Calculated properties

Within r2SCAN+rVV10 with HSE06 band edges, F on Se's site in Mg4ZnSe5 in R3m (site 3a at 0 0 0.75) is found to have a number of unpaired spins in charge state +1 of 0.00, a number of unpaired spins in charge state 0 of 1 and a number of unpaired spins in charge state -1 of 0.00.
Within r2SCAN with HSE06 band edges, Mg(La) in La(CN₂)Cl in P2₁/m, no. 11 (remark: further charges may be stable) is found to have a number of unpaired spins in charge state 0 of 1 and a number of unpaired spins in charge state -1 of 0.00.
Cr on Ta's site in Ba2LaTaO6 in C2/m was studied in r2SCAN with HSE06 band edges, where its number of unpaired spins in charge state +1 equals 0.00, its number of unpaired spins in charge state 0 equals 1, its number of unpaired spins in charge state -1 equals 2 and its number of unpaired spins in charge state -2 equals 3.
Within r2SCAN with HSE06 band edges, O(N) in molybdenum nitride (MoN₂) in P6₃/mmc, no. 194 is found to have a number of unpaired spins in charge state +1 of 0.00, a number of unpaired spins in charge state 0 of 1 and a number of unpaired spins in charge state -1 of 0.00.
Within r2SCAN with HSE06 band edges, Fe on Mg's site in Li2MgSi in P-43m (site 3c at 0 0.5 0.5) is found to have a number of unpaired spins in charge state +1 of 5, a number of unpaired spins in charge state 0 of 4 and a number of unpaired spins in charge state -1 of 3.
Within r2SCAN with HSE06 band edges, F on Sb's site in SrMgSbF in P4/nmm is found to have a number of unpaired spins in charge state +2 of 0.00, a number of unpaired spins in charge state +1 of 1 and a number of unpaired spins in charge state 0 of 0.00.
N(O) in La₂(SeO₃)₃ in Pnma, no. 62 (8d site (0.07, 0.04, 0.85)) was studied in r2SCAN with HSE06 band edges (remark: further charges may be stable), where its number of unpaired spins in charge state +3 equals 0.00, its number of unpaired spins in charge state +2 equals 1, its number of unpaired spins in charge state +1 equals 0.00 and its number of unpaired spins in charge state -1 equals 0.00.
Zrᵢ in hafnium zirconium oxide (HfZrO₄) in Cmmm, no. 65 was studied in r2SCAN with HSE06 band edges (remark: further charges may be stable), where its number of unpaired spins in charge state -4 equals 0.00.
Within r2SCAN with HSE06 band edges, N(O) in indium titanium oxide (In₂Ti₂O₇) in C2/m, no. 12 (on the 4i (0.43, 0, 0.73) site) is found to have a number of unpaired spins in charge state +3 of 2, a number of unpaired spins in charge state +2 of 1, a number of unpaired spins in charge state +1 of 0.00, a number of unpaired spins in charge state 0 of 1 and a number of unpaired spins in charge state -1 of 0.00.
La(Ba) in BaSb₂O₆ in P-31m, no. 162 was studied in r2SCAN with HSE06 band edges (remark: further charges may be stable), where its number of unpaired spins in charge state +1 equals 0.00 and its number of unpaired spins in charge state 0 equals 1.
N(O) in double perovskite Sr₂YTaO₆ (atomic position 4e: 0.35, 0.23, 0.04) was studied in r2SCAN with HSE06 band edges (remark: further charges may be stable), where its number of unpaired spins in charge state +3 equals 0.00, its number of unpaired spins in charge state +2 equals 1, its number of unpaired spins in charge state 0 equals 1 and its number of unpaired spins in charge state -1 equals 0.00.
Within r2SCAN with HSE06 band edges, C(O) in lanthanum palladium oxide (La₂Pd₂O₅) in P4₂/m, no. 84 (8k site at (0.2, 0.59, 0.24)) is found to have a number of unpaired spins in charge state +2 of 0.00, a number of unpaired spins in charge state 0 of 0.00 and a number of unpaired spins in charge state -1 of 1.